{"formula": "AlCu₄", "sg": "P2₁3", "case": "Cd replacing Al, 1 of 8 replaced", "xc": "r2SCAN meta-GGA", "lattice constant a [Å]": 6.279, "mean distance from the doped site to its 12 nearest neighbours [Å]": 2.625, "change in volume per atom [%]": 1.538}